3C-SiC (F-43m), F on C's site, charge +3, no free-carrier scattering, 1e20 defects/cm³; r2SCAN + T-matrix and Boltzmann transport (remark: this method missed its lab check on dopants that give free carriers; the defect's scattering is probably a little low; rough, as a distortion around the defect is nearly unstable); lattice thermal conductivity at 300 K (with only the defect's force-constant change): 224 W/(m K)